Computed values

We ran HISS on strontium platinum gallium silicide (SrPtGa2Si) [I4mm, No. 107] and found that its electronic density of states near the Fermi level (within about 0.2 eV) is 0.323 states/eV per atom.

When hafnium zirconium copper nitride (Hf2ZrCuN) [P4/mmm, No. 123] (keeping the Hf2ZrAgN lattice) is calculated with HISS, the electronic density of states near the Fermi level (within about 0.2 eV) is 0.319 states/eV per atom.

When titanium nickel silicide (Ti2NiSi2) [P4/mbm, No. 127] is calculated with r2SCAN+rVV10, the electronic density of states near the Fermi level (within about 0.2 eV) is 0.525 states/eV per atom.

We ran LAK on intermetallic TiRhAl2 [P4mm, No. 99] and found that its electronic density of states near the Fermi level (within about 0.2 eV) is 0.750 states/eV per atom and its Fermi-surface average of vF is 2.407 10⁵ m/s.